Computed values

Crystal, Symmetry, Method, Calculated band gap [eV]
monoclinic Ba3N2(CN2)2, "C2/m, #12", r2SCANh, 1.4